{"formula": "amorphous indium-zinc oxide (5:1 In:Zn)", "case": "In atom (bonded to 5 O; to 6 O without the defect; 3.20 Å from the defect) at interstitial H (charge -1; as a hydroxyl; nearest metals Zn at 2.4 Å, In at 2.6 Å, In at 2.9 Å, In at 3.0 Å and In at 3.0 Å)", "xc": "HSE06 on r²SCAN geometries", "remark": "such values missed their lab check, which had only other elements; a learned potential made the glass; the structure isn't a minimum in HSE06; it may ionize in a larger cell; metals trap two of the electrons, and in HSE06 such forms are almost never as stable as charge +1; includes a lasting rearrangement of the glass", "¹¹⁵In quadrupolar coupling constant C_Q [MHz]": 206}
{"formula": "amorphous indium-gallium oxide (2:1 In:Ga)", "case": "In atom (bonded to 6 O; 3.96 Å from the defect) at an O vacancy holding one H (charge -1; as H on metal; the missing O was bonded to 2 In and 1 Ga; nearest metals In at 1.6 Å, Ga at 1.8 Å, In at 2.2 Å, In at 3.5 Å and In at 3.5 Å)", "xc": "LAK on r²SCAN geometries", "remark": "such values missed their lab check, which had only other elements; a learned potential made the glass; it may ionize in a larger cell; metals trap two of the electrons, and in HSE06 such forms are almost never as stable as charge +1; the sign means little, as η is near 1", "¹¹⁵In quadrupolar coupling constant C_Q [MHz]": 61}
{"formula": "In2O3 with an amorphous structure", "case": "In atom (bonded to 5 O at 2.07 to 2.23 Å), defect-free, quenched sample 7", "xc": "LAK on r²SCAN geometries", "remark": "such values missed their lab check, which had only other elements; a learned potential made the glass", "¹¹⁵In quadrupolar coupling constant C_Q [MHz]": 196}
{"formula": "amorphous indium-zinc oxide (2:1 In:Zn)", "case": "In atom (bonded to 6 O at 2.07 to 2.37 Å), defect-free, quenched sample 6", "xc": "LAK on r²SCAN geometries", "remark": "such values missed their lab check, which had only other elements; a learned potential made the glass", "¹¹⁵In quadrupolar coupling constant C_Q [MHz]": -259}
{"formula": "a-InGaZnO (In:Ga:Zn = 3:2:1)", "case": "In atom (bonded to 5 O and 1 H; to 6 O without the defect; 1.97 Å from the defect) at an O vacancy holding one H (charge +1; as H on metal; the missing O was bonded to 2 In and 1 Ga; nearest metals In at 1.9 Å, In at 2.1 Å, Ga at 2.7 Å, Ga at 3.1 Å and Ga at 3.4 Å)", "xc": "HSE06 on r²SCAN geometries", "remark": "such values missed their lab check, which had only other elements; a learned potential made the glass", "¹¹⁵In quadrupolar coupling constant C_Q [MHz]": 140}